Simulation summary

* cristobalite-like GeSe2 [I-42d], germanium-site cadmium: DD-RSH-CAM distance from the Cd atom to its nearest neighbour, Se (charge 0) 2.49 Å, displacement of the Cd atom from the lattice site (charge 0) 1.66 Å, distance from the Cd atom to its nearest neighbour, Se (charge -2) 2.62 Å, displacement of the Cd atom from the lattice site (charge -2) 0.03 Å